{"compound": "beta-NiAl", "experiment": "band gap 0 eV (CsCl structure, metallic, no gap)", "method": "DFT (LDA)", "theoretical energy band gap [eV]": 0.0}
{"compound": "ZrNbCN", "space_group": "No. 51", "method": "AM05", "DOS within ~0.2 eV of E_F [states/eV per atom]": 0.241}
{"compound": "Pb2Ge2STe3", "space_group": "No. 160", "system": "(0001) in-plane biaxial strain of +3.6%, no out-of-plane cell relaxation", "method": "hybrid DFT (HSE06)", "average nearest-neighbor distance [angstrom]": 2.944, "shortest S nearest-neighbour distance [angstrom]": 2.858, "maximum first-shell bond length around sulfur [angstrom]": 3.185}
{"compound": "NaIF2", "space_group": "No. 194", "method": "PBEsol+D3(BJ)", "lowest ω_opt(Γ) (< 0 if imaginary) [cm-1]": -66.54}
{"compound": "Ti2NSb", "space_group": "No. 160", "method": "DFT (PBEsol)", "θ_D from the mean sound velocity [K]": 446.9}
{"compound": "Ta3W2", "space_group": "No. 139", "system": "same cell size and shape as Ta3Nb2", "experiment": "unstrained Ta0.6W0.4 (alloy, Im-3m): resistivity 31 μΩ cm (polycrystal, powder metallurgy, read from smoothed curve)", "method": "DFT (r2SCAN)", "intrinsic resistivity at 300 K [uOhm cm]": 14}
{"compound": "Sc2AgGa", "space_group": "Fm-3m", "method": "AM05", "formation energy [eV/atom]": -0.5}
{"compound": "RbKCa2P2", "space_group": "No. 99", "method": "DFT (r2SCAN)", "harmonic mean of the directional hole effective masses [m₀]": 1.104}